Computed values

Within r²SCAN ΔSCF on HSE06 geometries, a Si atom (bonded to 3 Si at 2.38 to 2.41 Å; 0.0 Å from the defect's centre; 0.5 Å into the Si0.75Ge0.25 from the interface) at a Si dangling bond (backed by three Si) (charge -1; 0.5 Å into the Si0.75Ge0.25 from the interface) in a stack of Si0.75Ge0.25(001)/SiO2 heterostructure with the Si0.75Ge0.25 epitaxially strained to Si (remark: atoms' shifts narrowly missed their lab check; one small model of the interface; the alloy is an ordered stand-in; the frozen core made Si's shifts 12% too large in test molecules) is found to have a Si 2p core-level shift (CLS) referenced to the same atom in the defect-free cell of -1.51 eV.